We ran r2SCAN on a Mn2TiS4(110) slab [C2/m] (9.4 Å slab) (remark: doubtful: it includes the strain energy of another functional's geometry) and found that its surface formation energy is 0.42 J m-2.
When a Ni3Au2CuSn6(11-20) slab [P-31m] (3.5 Å slab) is calculated with PBEsol, the surface formation energy is 0.96 J m-2.
When a Ti3Nb2Ru5(101) slab [P4/mmm] (12.0 Å slab) is calculated with PBEsol, the surface formation energy is 2.91 J m-2.
When the (010) surface of Ba2Se3 [P-1] (4.9 Å film) is calculated with PET-OMat-S+D3(BJ) (machine-learned potential), the surface formation energy is 0.57 J m-2.
We ran r2SCAN on a CaPd2Sn(100) slab [Pna21] (7.5 Å slab) and found that its surface formation energy is 0.98 J m-2.
We ran MS0 on a NbRhNi(100) slab [Amm2] (5.8 Å slab) (remark: doubtful: it includes the strain energy of another functional's geometry) and found that its surface formation energy is 2.56 J m-2.
We ran mBEEF on a NiV2O6(010) slab [Amm2] (10.7 Å slab) (remark: doubtful: it includes the strain energy of another functional's geometry) and found that its surface formation energy is 0.50 J m-2.
When the (010) surface of NaO [Immm] (19.4 Å film) is calculated with LDA (remark: doubtful: it includes the strain energy of another functional's geometry), the surface formation energy is 0.59 J m-2.
When a Mg2CuAl(110) slab [P4mm] (4.2 Å slab) is calculated with r2SCAN, the surface formation energy is 0.94 J m-2.
When a Hf2TiCrN4(100) slab [I-4m2] (6.6 Å slab) is calculated with r2SCAN+rVV10 (remark: doubtful: it includes the strain energy of another functional's geometry), the surface formation energy is 1.68 J m-2.
When the (010) surface of La2ZnRhO6 [P21/c] (5.7 Å film) is calculated with r2SCAN, the surface formation energy is 1.29 J m-2.
We ran r2SCAN+rVV10 on a La2GeS5(100) slab [Pbam] (7.7 Å slab) and found that its surface formation energy is 0.62 J m-2.
When a Zr2IrP(010) slab [P21/m] (3.8 Å slab) is calculated with r2SCAN+rVV10 (remark: doubtful: it includes the strain energy of another functional's geometry), the surface formation energy is 2.14 J m-2.
We ran PET-OMat-S (machine-learned potential) on the (001) surface of Na3HoCl6 [P21/c] (20.1 Å film) and found that its surface formation energy is 0.15 J m-2.
We ran r2SCAN on a PdAuAg(100) slab [C2] (6.9 Å slab) and found that its surface formation energy is 1.13 J m-2.
We ran PET-OMAD-S (machine-learned potential) on a LaRhGa3(100) slab [I4mm] (8.6 Å slab) and found that its surface formation energy is 1.04 J m-2.
We ran HSEsol on a Cs2CaClI3(010) slab [Immm] (6.0 Å slab) (remark: doubtful: it includes the strain energy of another functional's geometry) and found that its surface formation energy is 0.11 J m-2.
When the (010) surface of In5P4Sb [Cm] (6.4 Å film) is calculated with r2SCAN+D3(BJ)-ATM, the surface formation energy is 0.76 J m-2.
We ran HSE06 on a tetragonal scheelite LuNbO4(001) slab (8.1 Å slab) and found that its surface formation energy is 0.87 J m-2.
When a La2Sc3(11-20) slab [R-3m] (3.4 Å slab) is calculated with HSE06 (remark: doubtful: it includes the strain energy of another functional's geometry), the surface formation energy is 1.00 J m-2.
When a RhNiP(100) slab [P4/nmm] (6.9 Å slab) is calculated with r2SCAN+rVV10, the surface formation energy is 2.20 J m-2.
When a Mg3WN3(001) slab [Cmcm] (4.4 Å slab) is calculated with vdW-DF3-opt2 (remark: doubtful: it includes the strain energy of another functional's geometry), the surface formation energy is 1.12 J m-2.
When a PdAu3Sn6(11-20) slab [P3m1] (9.0 Å slab) is calculated with PBEsol, the surface formation energy is 0.66 J m-2.
We ran MS0 on a BaNiCu2(11-20) slab [R3m] (6.3 Å slab) (remark: doubtful: it includes the strain energy of another functional's geometry) and found that its surface formation energy is 0.93 J m-2.